Simulation summary

silicon, pair made of fluorine at an interstitial site and a germanium substitutional, total magnetic moment 1 μB for q = 0 and 0 μB for q = -1, metastable configuration at q = -1 by r²SCAN (remark: one charge is never the lowest (negative U); it has rearranged away from the named sites; the pair isn't bound at some charges; one charge would lose its carrier to a band) → offset ΔQ of the potential energy curve minima for charge states 0 and -1 2.42 amu^½ Å, ΔR_max between charge states 0 and -1 0.25 Å